Simulation summary

PBEsol run on tetragonal MgCu2GeTe4 (I-42m, #121), at 2 GPa finished: lowest optical phonon at the zone centre (negative if imaginary) = 34.66 cm⁻¹
PBEsol run on rhombohedral Ga7P2As3Sb2 (R3m, #160), on the lattice of In7P2As3Sb2 finished: lowest optical phonon at the zone centre (negative if imaginary) = 29.98 cm⁻¹
PET-OMat-S (machine-learned potential) run on tetragonal Ti4RuAg (P4/mmm, #123) finished: lowest optical phonon at the zone centre (negative if imaginary) = 87.41 cm⁻¹
r²SCAN+D3(BJ)-ATM run on orthorhombic Ba2GeO4 (barium orthogermanate) (Ama2, #40) finished: lowest optical phonon at the zone centre (negative if imaginary) = 55.22 cm⁻¹, mean electronic relative permittivity = 3.357, long-wavelength refractive index (mean over directions) = 1.832 [experiment: Ba2GeO4 (orthorhombic, Pnma): refractive index = 1.83 (at 589 nm, least principal value)]
HSE06 run on rhombohedral YCd2SbO6 (R3, #146), +2.25% shear strain between [0001] and [11-20] finished: lowest optical phonon at the zone centre (negative if imaginary) = 88.22 cm⁻¹
PBEsol run on rhombohedral In4GaAs3Sb2 (R3m, #160), at 3 GPa finished: lowest optical phonon at the zone centre (negative if imaginary) = 23.01 cm⁻¹
MACE-MPA-0 (machine-learned potential) run on cubic RuO2 (ruthenium dioxide) (Pa-3, #205) finished: lowest optical phonon at the zone centre (negative if imaginary) = 166.2 cm⁻¹
PBEsol run on triclinic RbAsCl3F (P1, #1), -1.5% biaxial strain in the (001) plane finished: lowest optical phonon at the zone centre (negative if imaginary) = 47.71 cm⁻¹, mean electronic relative permittivity = 2.792, long-wavelength refractive index (mean over directions) = 1.671